PdSe(100) [P4$_2$/mbc] with a ScSi(010) [Cmcm] overlayer was studied in r²SCAN+rVV10 (remark: this method failed a lab check: work of separation), where its ideal work of separation (W$_{sep}$) equals 2.72 J/m^2.
P63mc MgTe(11-20) on P63mc ZnO(11-20) was studied in r²SCAN+rVV10 with HSE06 band edges, where its VBO (film relative to the substrate) equals 1.58 eV and its CBO (film relative to the substrate) equals 2.17 eV.
Within r²SCAN+rVV10, TiO$_2$(110) [P4$_2$/mnm] with a ZrO$_2$(100) [P4$_2$/nmc] overlayer is found to have an ideal work of separation (W$_{sep}$) of 1.36 J/m^2, a closest atomic contact across the interface of 1.74 Å and a dipole-induced potential shift at the interface of -1.62 eV.
an In$_{0.3125}$Al$_{0.3125}$Ga$_{0.375}$As$_{0.75}$Sb$_{0.25}$/AlAsSb (Sb fraction 0.875) heterostructure (substrate: GaAs$_{0.3125}$Sb$_{0.6875}$(001)) was studied in HSE06 + spin-orbit coupling, where its CBO (second layer relative to the first layer) equals 0.562 eV, its VBO (first layer relative to the second layer) equals -0.126 eV, its calculated band gap E$_g$ of the first layer equals 0.876 eV and its calculated band gap E$_g$ of the second layer equals 1.31 eV.
Within r²SCAN+rVV10, Ba$_3$P$_2$O$_8$(0001) [R$\bar{3}$m] with a Pd(111) [Fm$\bar{3}$m] overlayer (remark: this method failed a lab check: work of separation) is found to have an ideal work of separation (W$_{sep}$) of 0.653 J/m^2.
Within r²SCAN+rVV10, Cu$_2$CdSiSe$_4$(010) [Pmn2$_1$] with an Ag(111) [Fm$\bar{3}$m] overlayer is found to have a closest atomic contact across the interface of 2.57 Å and a dipole-induced potential shift at the interface of 0.0717 eV.
Within r²SCAN+rVV10, SiB$_3$(010) [Imma] with a RuAl(110) [Pm$\bar{3}$m] overlayer (remark: this method failed a lab check: work of separation) is found to have an ideal work of separation (W$_{sep}$) of 4.15 J/m^2.
GaAs(100) [F$\bar{4}$3m] with a TiCoSb(100) [F$\bar{4}$3m] overlayer, coincidence cell 2 was studied in r²SCAN+rVV10, where its ideal work of separation (W$_{sep}$) equals 2.59 J/m^2, its closest atomic contact across the interface equals 2.32 Å and its dipole-induced potential shift at the interface equals -0.606 eV.
Fm-3m SnTe(100) on Pm-3m BaSnO3(100) was studied in r²SCAN+rVV10, where its ideal work of separation (W$_{sep}$) equals 0.843 J/m^2, its closest atomic contact across the interface equals 2.29 Å and its dipole-induced potential shift at the interface equals 0.614 eV.
Within r²SCAN+rVV10, KCuO$_2$(110) [Cmcm] with an Ag$_3$Sn(100) [Pmmn] overlayer (remark: this method failed a lab check: work of separation) is found to have an ideal work of separation (W$_{sep}$) of 0.479 J/m^2.
MgSiAs$_2$(100) [I$\bar{4}$2d] with an Au(100) [Fm$\bar{3}$m] overlayer, coincidence cell 4 was studied in r²SCAN+rVV10 (remark: this method failed a lab check: work of separation), where its ideal work of separation (W$_{sep}$) equals 1.65 J/m^2.
tetragonal Cu2ZnGeS4(110) with a cubic TiN(100) overlayer was studied in r²SCAN+rVV10, where its closest atomic contact across the interface equals 1.94 Å and its dipole-induced potential shift at the interface equals -1.65 eV.
Within r²SCAN+rVV10, Fm-3m TiN(100) on R-3m NaInSe2(01-12) (remark: this method failed a lab check: work of separation) is found to have an ideal work of separation (W$_{sep}$) of 0.639 J/m^2.
P42/mnm TiO2(110) on R-3m CuInO2(01-12) was studied in r²SCAN+rVV10, where its closest atomic contact across the interface equals 2.02 Å.
Au(111) [Fm$\bar{3}$m] deposited on RbAgO(101) [I4/mmm] was studied in r²SCAN+rVV10 with HSE06 band edges (remark: this method failed a lab check: a barrier's change between two metals on one substrate), where its electron Schottky barrier equals 1.47 eV and its hole Schottky barrier equals 1.41 eV.
Within r²SCAN+rVV10, Fm-3m Cu(100) on Pm-3m CsHgF3(100) is found to have a closest atomic contact across the interface of 2.01 Å and a dipole-induced potential shift at the interface of 0.154 eV.
C2/c Bi2Se3O10(100) on C2/m As2Te3(001) was studied in r²SCAN+rVV10 with HSE06 band edges, where its VBO (film relative to the substrate) equals -3.74 eV and its CBO (film relative to the substrate) equals 0.284 eV.
AlTi$_4$N$_3$(0001) [P6$_3$/mmc] with a SrMg(111) [Pm$\bar{3}$m] overlayer was studied in r²SCAN+rVV10, where its ideal work of separation (W$_{sep}$) equals 2.45 J/m^2, its closest atomic contact across the interface equals 2.91 Å and its contact potential difference equals -1.90 eV.
Cu$_3$Ge(100) [Pmmn] with a MoP(10$\bar{1}$0) [P$\bar{6}$m2] overlayer was studied in r²SCAN+rVV10, where its ideal work of separation (W$_{sep}$) equals 1.86 J/m^2, its closest atomic contact across the interface equals 2.21 Å and its contact potential difference equals 0.501 eV.
NdMg$_2$(110) [Fd$\bar{3}$m] deposited on HfPdSn(110) [F$\bar{4}$3m] was studied in r²SCAN+rVV10 with HSE06 band edges (remark: this method failed a lab check: a barrier's change between two metals on one substrate; 4f levels left out), where its electron Schottky barrier equals 0.185 eV and its hole Schottky barrier equals 0.396 eV.
Within a dielectric-dependent hybrid + spin-orbit coupling, a KTaO$_3$/LaScO$_3$ heterostructure (substrate: BaSn$_{0.5}$Ge$_{0.5}$O$_3$(001)) is found to have a VBO (first layer relative to the second layer) of -0.0201 eV, a calculated band gap E$_g$ of the first layer of 3.71 eV and a calculated band gap E$_g$ of the second layer of 6.18 eV.
Within r²SCAN+rVV10, AlInAs$_2$(100) [P$\bar{4}$m2] [zincblende (110)] with an InGaO$_3$(11$\bar{2}$0) [P6$_3$/mmc] overlayer is found to have an ideal work of separation (W$_{sep}$) of 1.86 J/m^2, a closest atomic contact across the interface of 1.71 Å and a dipole-induced potential shift at the interface of -0.869 eV.
BaSnO$_3$(110) [Pm$\bar{3}$m] with an InGaP$_2$(112) [P$\bar{4}$m2] [zincblende (110)] overlayer, coincidence cell 3 was studied in r²SCAN+rVV10 with HSE06 band edges, where its VBO (film relative to the substrate) equals 2.93 eV and its CBO (film relative to the substrate) equals 2.12 eV.
Within DFT-r2SCAN, NiVTe$_2$ [Pmna] is found to have a magnetic moment of 0.0 μ_B/atom.
a-Ta$_{0.8}$Si$_{0.2}$O$_{2.06}$N$_{0.23}$ on 4H-SiC was studied in dielectric-dependent PBE0 (remark: a learned potential made the glass), where its calculated energy gap of the insulator equals 5.19 eV.
Within r²SCAN+rVV10, K$_2$SiF$_6$(111) [Fm$\bar{3}$m] with a Sr(0001) [P6$_3$/mmc] overlayer (remark: this method failed a lab check: work of separation) is found to have an ideal work of separation (W$_{sep}$) of 0.114 J/m^2.
Within r²SCAN+rVV10, In$_6$S$_7$(001) [P2$_1$/m] with a GeSe(100) [Pnma] overlayer is found to have an ideal work of separation (W$_{sep}$) of 0.251 J/m^2, a closest atomic contact across the interface of 3.22 Å and a dipole-induced potential shift at the interface of 0.151 eV.
Within r²SCAN+rVV10 with HSE06 band edges, TiN(100) [Fm$\bar{3}$m] deposited on LaCuO$_2$(01$\bar{1}$2) [R$\bar{3}$m] (remark: this method failed a lab check: a barrier's change between two metals on one substrate) is found to have an electron Schottky barrier of 0.713 eV and a hole Schottky barrier of 3.10 eV.
TlIn$_5$S$_6$ [P2$_1$/m] was studied in DFT-r2SCAN, where its ΔH$_f$ equals -0.7 eV atom⁻¹.
P63/mmc MoSe2(0001) on Pbcn CaB2O4(001) was studied in r²SCAN+rVV10 with HSE06 band edges, where its VBO (film relative to the substrate) equals 2.02 eV and its CBO (film relative to the substrate) equals -3.80 eV.
Within r²SCAN+rVV10, Ca$_3$SnO(110) [Pm$\bar{3}$m] with a ZnS(110) [F$\bar{4}$3m] overlayer is found to have an ideal work of separation (W$_{sep}$) of 1.47 J/m^2, a closest atomic contact across the interface of 2.64 Å and a dipole-induced potential shift at the interface of 2.57 eV.
TiN(100) [Fm$\bar{3}$m] deposited on CdSe(10$\bar{1}$0) [P6$_3$mc] was studied in r²SCAN+rVV10 with HSE06 band edges (remark: this method failed a lab check: a barrier's change between two metals on one substrate), where its electron Schottky barrier equals -0.188 eV and its hole Schottky barrier equals 1.65 eV.